DFT results

Within DFT-HSE06, a 2D sheet of alpha-dibismuth triselenide (3 layers thick) is found to have an electron affinity of 5.0 eV.